Compound	Symmetry	Method	Remark	Calculated bandgap [eV]
tetragonal Tb₂Ge₂O₇	-	HSE06	4f levels left out	5.75
Ba₂GeTe₅	No. 8	HSE06	-	0.65
Pb₄SeS₃	No. 65	HSE06	-	0.71
Bi₂ZrF₁₁	No. 72	HSE06	-	0.00
RbYVBr₆	No. 163	HSE06	-	4.06
ScRhGa₂	No. 63	r2SCAN	-	0.00
C₂₀H₄₂S₂	No. 2	HSE06	-	5.65
YMg2Al9	R-3m	r2SCAN	-	0.00